First-principles data

Q: What does LDA give for GaSb-I?
A: The formation energy from the elements is -0.13 eV/atom.
When it is measured, the formation enthalpy is -41.7 kJ/mol (ZnS type, 298 K).